First-principles data

## free pair of neutral cadmium and antimony atoms, lowest state found, V(r)/(Z_1Z_2e²/4πε_0r)
scalar-relativistic r2SCAN results
remark: not checked against measurements
screening function (2.4 Å apart): 2.9e-05
screening function (2.6 Å apart): -9.52e-06
screening function (2.8 Å apart): -2.57e-05

## free pair of neutral carbon and scandium atoms, lowest state found, V(r)/(Z_1Z_2e²/4πε_0r)
scalar-relativistic r2SCAN results
remark: not checked against measurements
screening function (0.35 Å apart): 0.160
screening function (0.4 Å apart): 0.132
screening function (0.45 Å apart): 0.110
screening function (0.5 Å apart): 0.0934
screening function (0.6 Å apart): 0.0650
screening function (0.7 Å apart): 0.0425

## an isolated pair of neutral H and Pb atoms, lowest electronic state found, the interaction energy over the bare nuclei's repulsion
scalar-relativistic r2SCAN results
remark: not checked against measurements; lacks spin-orbit coupling, which matters here
screening function (0.45 Å apart): 0.0760
screening function (0.5 Å apart): 0.0622
screening function (0.6 Å apart): 0.0424
screening function (0.7 Å apart): 0.0295
screening function (0.8 Å apart): 0.0207
screening function (0.9 Å apart): 0.0144

## free pair of neutral magnesium and tin atoms, lowest state found, V(r)/(Z_1Z_2e²/4πε_0r)
scalar-relativistic r2SCAN results
remark: not checked against measurements
screening function (1.8 Å apart): 0.00100
screening function (2 Å apart): 0.000392
screening function (2.2 Å apart): 8.98e-06
screening function (2.4 Å apart): -0.000212

## free pair of neutral carbon and osmium atoms, lowest state found, V(r)/(Z_1Z_2e²/4πε_0r)
scalar-relativistic r2SCAN results
remark: not checked against measurements
screening function (0.5 Å apart): 0.0526
screening function (0.6 Å apart): 0.0349
screening function (0.7 Å apart): 0.0231

## an isolated pair of neutral Ca and Ba atoms, lowest electronic state found, the interaction energy over the bare nuclei's repulsion
scalar-relativistic r2SCAN results
remark: not checked against measurements
screening function (2.2 Å apart): 0.000423
screening function (2.4 Å apart): 0.000225
screening function (2.6 Å apart): 0.000106
screening function (2.8 Å apart): 3e-05
screening function (3 Å apart): -1.61e-05
screening function (3.25 Å apart): -3.87e-05

## an isolated pair of neutral He and Cu atoms, lowest electronic state found, the interaction energy over the bare nuclei's repulsion
scalar-relativistic r2SCAN results
remark: not checked against measurements
screening function (0.25 Å apart): 0.232
screening function (0.3 Å apart): 0.179
screening function (0.35 Å apart): 0.140
screening function (0.4 Å apart): 0.111
screening function (0.45 Å apart): 0.0896
screening function (0.5 Å apart): 0.0734

## free pair of neutral niobium and indium atoms, lowest state found, V(r)/(Z_1Z_2e²/4πε_0r)
scalar-relativistic r2SCAN results
remark: not checked against measurements
screening function (2.4 Å apart): -0.000107